compound, space group, theory, remark, density of states within about 0.2 eV of the Fermi energy [states/eV per atom]
CuAl, #62, DFT-r2SCAN, doubtful, 0.267